First-principles data

Cr2LiCs3Cl9 (space group C2/m) was studied in r2SCAN+U+rVV10 shifted to the HSE06 gap, where its refractive index at 589 nm (at 42° from a) equals 1.02, its refractive index at 589 nm (along b) equals 1.83 and its refractive index at 589 nm (at 42° from c) equals 1.89.
Within r2SCAN+rVV10 shifted to the HSE06 gap, Ba2As (space group Cmc21) is found to have a refractive index at 589 nm (along a) of 3.29, a refractive index at 589 nm (along b) of 3.09 and a refractive index at 589 nm (along c) of 3.43.
C9H14Cl4 (space group P-1) was studied in r2SCAN+rVV10 shifted to the HSE06 gap, where its refractive index at 589 nm (along b) equals 1.66, its refractive index at 589 nm (along c) equals 1.70 and its refractive index at 589 nm (perpendicular to the bc plane) equals 1.74.
Within r2SCAN+rVV10 shifted to the HSE06 gap, Mg3CdBr8 (space group R-3m) is found to have a refractive index at 589 nm (across c) of 1.92 and a refractive index at 589 nm (along c) of 1.88.
Within r2SCAN+rVV10 shifted to the HSE06 gap, C10H9N3O4 (space group P-1) is found to have a refractive index at 589 nm (at 33° from b) of 1.57, a refractive index at 589 nm (at 23° from c) of 2.08 and a refractive index at 589 nm (at 58° from a) of 2.35.
Within r2SCAN+rVV10 shifted to the HSE06 gap, C17H11Cl2N3Zn (space group P-1) is found to have a refractive index at 589 nm (at 36° from a) of 1.62, a refractive index at 589 nm (at 43° from b) of 2.11 and a refractive index at 589 nm (at 52° from b) of 2.67.
zinc thioaluminate (ZnAl2S4) (space group I-42m) was studied in r2SCAN shifted to the HSE06 gap, where its refractive index at 589 nm (across c) equals 2.25 and its refractive index at 589 nm (along c) equals 2.27.
SmB7O16H8 (space group P-1) was studied in r2SCAN+rVV10 shifted to the HSE06 gap, where its refractive index at 589 nm (at 32° from b) equals 1.55, its refractive index at 589 nm (at 24° from c) equals 1.59 and its refractive index at 589 nm (at 38° from a) equals 1.60.